Computed values

HSE06 predicts that near-interface oxygen vacancy in a-HfO₂/a-In₂O₃ (a-In₂O₃ side, 6.5 Å from interface 2, site with 4 In nearest neighbors) (remark: one site in one model; a metastable level; the glass itself may hold the carrier; not converged with the cell's size; this method missed its lab check; includes rebonding) has a vertical charge transition level above the VBM of amorphous In₂O₃ (charge +1 → 0) of 2.67 eV, an E_relax after vertical transition (+1 → 0) of 0.66 eV, a vertical charge transition level above the VBM of amorphous In₂O₃ (charge 0 → +1) of 0.67 eV, an E_relax after vertical transition (0 → +1) of 1.34 eV and a ΔQ (+1/0) of 23.2 amu^½ Å.